When the initial uptake of GeH4 with no inhibitor on hydrogen-terminated germanium (100) (2×1, one hydrogen per dimer atom) compared to amorphous SiO2 with 4.1 OH groups per square nanometer (partial pressure of the precursor: 10 Pa) is calculated with transition-state theory on rev-vdW-DF2//r2SCAN+rVV10 (no better than guessing on published processes) (remark: this method missed its lab check on sticking probabilities; first steps on ideal surfaces, not a film's selectivity; one patch of a glass that a learned potential made; the reference surface relaxed to a lower form; the slab has a lower form; this approach missed its lab check on selectivity), the log10 of the uptake rate on hydrogen-terminated germanium relative to SiO2 at 400 °C is 0.4, the log10 of the uptake rate on hydrogen-terminated germanium relative to SiO2 at 500 °C is 0.5 and the log10 of the uptake rate on hydrogen-terminated germanium relative to SiO2 at 600 °C is 0.5.